Calculated properties

* rock salt terbium monoarsenide, (001) biaxial strain, ε_∥ = -2.25%, ε_⊥ = 0: PBEsol net spin moment 3.0 μ_B/atom